DFT results

chalcopyrite CaGeN2
functional: r²SCAN
average volume per atom: 13.1 Å³/atom